Simulation summary

tetragonal Ag3LiBr4 [I-42m], neutral Ag vacancy (V_Ag) (site 2 of 2), 32-atom cell, chemical potentials of the pure elements by DFT-r2SCAN => E_form 1.15 eV
monoclinic Cu2YO4 [C2/c], Ni incorporated on the Cu sublattice (Ni_Cu), site fraction 1/8 by HSE12s => net μ_spin per cell 3 μ_B, largest single-site spin moment (m_max) 0.787 μ_B
orthorhombic Sn3Sr5 [Fmmm] by r2SCAN+D3(BJ) => calculated HOMO-LUMO energy gap ΔE_HL 0.000 eV
(010)-oriented orthorhombic Sn4RhLa2 surface [Amm2], film 11.5 angstroms in thickness by DFT-PBEsol => density of states within about 0.2 eV of the Fermi energy 0.766 states/eV per atom